{"formula": "Hf1 O4 Zr1", "sg": "#7", "case": "Y_Hf-Sc_Hf, polar orthorhombic phase, Hf and Zr in alternate (001) planes, charge -1, spin 1/2, about C1 symmetry, nucleus: O with 1 Hf at 2.08 Å, 1 Sc at 2.19 Å, 1 Zr at 2.22 Å and 1 O at 2.33 Å, 2.33 Å from the atom with the most spin", "xc": "r2SCAN on HSE06 geometries", "remark": "this charge is never the stable one; in a test radical the isotropic part was over 25% off the all-electron value", "¹⁷O isotropic hyperfine coupling constant [MHz]": -71.7, "¹⁷O anisotropic hfi parameter (A∥ − a)/2 [MHz]": -63.3}
{"formula": "reaction Ni(tmeda)(C2H5)Cl* → Ni(tmeda)Cl* + C2H5* on Al-terminated NiAl(100)", "case": "tmeda: tetramethylethylenediamine", "xc": "rev-vdW-DF2", "remark": "this method missed its lab check; a bond is so stretched that an adsorbate may be little more than its pieces; a pose with a barely broken bond is lower; no saddle, as the path falls straight to the products", "energy of the highest point on the proposed path relative to the adsorbed reactant [eV]": 0.01}
{"formula": "the reaction Al(CH3)3Cl* + Cu* → Al(CH3)2Cl* + Cu(CH3)* on Al/Cu-terminated θ-CuAl2(101)", "xc": "harmonic transition-state theory on RPBE//rev-vdW-DF2", "remark": "the barrier may be too low, as DFT didn't follow the whole path", "lg(k_rev/s⁻¹) at 300 °C, site-normalised, unit coverages": 7.3}
{"formula": "aq. H2O2 oxidation of Ge(SiH3)(OH)2-SiH3 (Ge-Si bond, SiGe cluster model)", "case": "stepwise oxidation, etchant concentration 1 mol/L, no extra explicit H2O", "xc": "ωB97M-V/SMD//B3LYP-D4", "remark": "this method missed its lab check", "Gibbs energy change ΔG for forming the prereaction complex from the separated reactants at 25 °C [kJ/mol]": 21.4, "ΔG‡(TS1) vs. separated reactants (Ge–O formation + H transfer, 25 °C) [kJ/mol]": 110.2, "ΔG of the first intermediate (adduct) vs. separated reactants at 25 °C [kJ/mol]": 89.3, "Gibbs energy of the second transition state relative to the separated reactants (Si-O forms and Ge-O breaks, 25 °C) [kJ/mol]": 109.0, "ΔG_INT2 vs. infinitely separated reactants, intact bond, 25 °C [kJ/mol]": 93.7, "Gibbs free energy of TS3 (Ge-Si bond cleavage) relative to the separated reactants at 25 °C [kJ/mol]": 102.2}
{"formula": "MgF2(s)", "sg": "P42/mnm", "case": "etch reaction MgF2(s) + H2O(g) → MgF(OH)(g) + HF(g)", "xc": "r2SCAN+rVV10", "overall reaction energy, normalized per atom removed [eV]": 5.04}
{"formula": "Si–C bond oxidation by H2SO5 in aqueous solution for the Si(OSiH3)(OH)2-CH3 cluster model of low-k organosilicate glass", "case": "3 additional explicit water molecules, 1 M preassociated etchant, stepwise oxidation", "xc": "ωB97M-V/C-PCM//B3LYP-D4", "remark": "this method missed its lab check", "Gibbs energy change ΔG for forming the prereaction complex from the separated reactants at 25 °C [kJ/mol]": 10.3, "ΔG‡(TS1) vs. separated reactants (Si–O formation + H transfer, 25 °C) [kJ/mol]": 75.4, "ΔG(INT) vs. separated reactants (adduct, 25 °C) [kJ/mol]": 78.2, "ΔGPC relative to isolated reactants (T = 25 °C) [kJ/mol]": -333.3}
{"formula": "a Ge vacancy near the interface of pseudomorphic Si0.5Ge0.5 on Si(001)", "case": "7.7 Å into the Si0.5Ge0.5 from interface 1, at a site bonded to 3 Ge + 1 Si", "xc": "hybrid DFT (HSE06)", "remark": "one site in one model; a nearby site is lower; a lower state of another sort isn't counted; this method missed its lab check", "U_eff = E(q+1) + E(q−1) − 2E(q) at q = 0 [eV]": 0.67}
{"formula": "parallel-stacked bilayer GaS halfway between the AbbA BccB and AbbA CaaC stackings", "case": "out-of-plane pressure of 4 GPa, stacking labeled bottom to top, anions in uppercase", "xc": "optB86b-vdW", "remark": "not checked against measurements", "enthalpy (energy) relative to the AbbA BccB stacking [meV per unit cell]": 43.36, "interlayer separation measured between the facing planes of atoms [angstrom]": 2.805}
{"formula": "dissociation of adsorbed Ti(C6H6)2 into adsorbed Ti(C6H6) and C6H6 on the Si-terminated (111) surface of C54 TiSi2 carrying 7.7 CH3 per nm²", "case": "lateral cell area: 1.82 nm²", "xc": "harmonic transition-state theory on rev-vdW-DF2", "remark": "this method missed its lab check on clean surfaces' barriers; the surface itself rearranges; may be too fast, as any rise to the separated fragments isn't counted", "log10 of the forward rate constant in s⁻¹ at 200 °C": -8.5, "log10 of the forward rate constant in s⁻¹ at 300 °C": -4.8, "log10 of the forward rate constant in s⁻¹ at 400 °C": -2.2, "log10 of the reactive uptake coefficient at 300 °C, excluding site blocking by the layer": -17.3}
{"formula": "periodic stack of TiO2 and SiO2 (101) layers sharing one rutile lattice", "case": "P21/c, 3:1 cation planes per period, zero-stress geometry, ideal rutile frame, monodomain, fixed strain, 0 K", "xc": "DFT (LDA)", "remark": "the same calculation in r2SCAN+rVV10 missed its lab check; undoped rutile TiO2 comes out much too soft", "out-of-plane εr between E = ±1 MV/cm": 68.8, "ΔP⊥ at an out-of-plane field of 1 MV/cm [μC/cm²]": 6.01, "Wst (1 MV/cm, E ⊥ layers) [J/cm³]": 2.97}
{"formula": "Al(CH3)3Cl adsorbed on Al-terminated Ni2Al3(10-11)", "xc": "r2SCAN+rVV10//rev-vdW-DF2", "remark": "the same calculation in rev-vdW-DF2 missed its lab check; some starts fell apart, so it may be short-lived", "formation energy (reference phases: Al(s), CH4(g), HCl(g), H2(g)) [eV]": -0.98}
{"formula": "individual Zr adatom at the Pt(111) B-step with triangular microfacets", "xc": "DFT-PBEsol", "remark": "the same calculation in r2SCAN+rVV10 missed its lab check on metal adatoms; the adatom is metastable, as it's lower once it enters or rearranges the surface", "E_ads at the step foot (vs. free atom, negative = bound) [eV]": -9.678}